| Crystal | System | Theory | Remark | Result |
|---|---|---|---|---|
| gaseous Te(NH2)(NEt2) | name: amido(diethylamido)tellurium | ωB97M-V//ωB97X-D3(BJ) | not checked against measurements; the ion is at best metastable | adiabatic ionization energy 7.07 eV |
| gaseous NbPhF3 | name: trifluoro(phenyl)niobium | ωB97M-V//ωB97X-D3(BJ) | not checked against measurements | adiabatic ionization energy 7.16 eV |
| gaseous YCl2(thf) | name: dichloro(tetrahydrofuran)yttrium | ωB97M-V//ωB97X-D3(BJ) | not checked against measurements | adiabatic ionization energy 5.20 eV |
| gaseous Co(CO)2(NO)(SMe2) | name: dicarbonyl(dimethyl sulfide)(nitrosyl)cobalt | PBE0-D3(BJ)//ωB97X-D3(BJ) | not checked against measurements | adiabatic ionization energy 6.94 eV; vertical electron affinity 0.25 eV; adiabatic electron affinity (the anion is in loosely held pieces) 0.90 eV; anion vertical detachment energy (the anion is in loosely held pieces) 2.31 eV |